Calculated properties

Task: estimate the r2SCAN+rVV10 with HSE06 band edges result for silicon in an interstitial position in hexagonal boron nitride.
Answer: (+1/+2) charge transition level above the VBM 1.88 eV, (+1/+2) charge transition level below the CBM 3.64 eV, (0/+1) charge transition level above the VBM 2.55 eV, (0/+1) charge transition level below the CBM 2.97 eV, (−1/0) charge transition level above the VBM 3.86 eV and (−1/0) charge transition level below the CBM 1.66 eV

Q: What does r2SCAN with HSE06 band edges give for aluminum replacing silicon in B$_{12}$MgSi$_{2}$ [Pnma] (direct coordinates 0.08 0.25 0.87, Wyckoff symbol 4c)?
A: The number of unpaired spins in charge state 0 is 1 and the number of unpaired spins in charge state -1 is 0.00.

Task: estimate the DFT (r2SCAN) result for CaGeNi (101) [P4/nmm] (Ge-terminated, with Ni beneath).
Answer: outward displacement of the outermost Ge atoms relative to the slab centre -0.10 angstrom

Task: estimate the DFT (r2SCAN) result for AgCuIn$_{2}$S$_{4}$ (101) [I$\bar{4}$] (S-terminated, with In beneath, from the bulk band edges).
Answer: E$_{vac}$ − E$_{VBM}$ 5.53 eV

Q: What does r2SCAN+rVV10 give for niobium tetrafluoride (001) [I4/mmm] (F-terminated, with NbF$_{2}$ beneath, from the bulk band edges)?
A: The conduction band minimum below the vacuum level is 5.23 eV.

Q: What does r2SCAN with HSE06 band edges give for vanadium replacing germanium in Ge$_{3}$O$_{8}$Sr$_{2}$ [C2/m] (4h position, fractional coordinates 0, 0.26, 0.5, optimal growth conditions for forming this defect)?
A: The defect formation energy ΔH$_{D}$,q (q = +1, E$_{F}$ = E$_{V}$) is -1.96 eV, the defect formation energy ΔH$_{D}$,q (q = 0, E$_{F}$ = E$_{V}$) is 0.19 eV and the defect formation energy ΔH$_{D}$,q (q = -1, E$_{F}$ = E$_{V}$) is 3.90 eV.

Q: What does r2SCAN+rVV10 with HSE06 band edges give for interstitial In in In2AlAs3 [I-4m2] (in the growth that favours it most)?
A: The defect formation enthalpy with the Fermi energy at midgap is 2.73 eV.

Q: What does hybrid DFT (HSE06) give for a complex of fluorine replacing oxygen and fluorine replacing oxygen in wurtzite zinc oxide [P6$_{3}$mc] (remark: shallow levels aren't counted)?
A: The only thermodynamically stable charge state is 2 e.

Task: estimate the DFT (r2SCAN) result for the (10-12) surface of MoN2 [P63/mmc] (ending in MoN2 over MoN2).
Answer: mean of the two principal surface stresses (tension positive) 3.3 N/m

Task: estimate the r2SCAN+rVV10 result for CsOH [P21/m].
Answer: O–H nearest-neighbor distance 0.96 angstrom and Cs–O nearest-neighbor distance 2.89 angstrom

Task: estimate the hybrid DFT (HSE06) result for C$_{16}$H$_{12}$CdN$_{10}$S$_{2}$ (011) [P$\bar{1}$] (H-terminated, with CH beneath, from the bulk band edges).
Answer: conduction band minimum below the vacuum level 2.15 eV

Task: estimate the r2SCAN+rVV10 result for Br$_{4}$CaPb [C2/m].
Answer: enthalpy of formation -1.66 eV/atom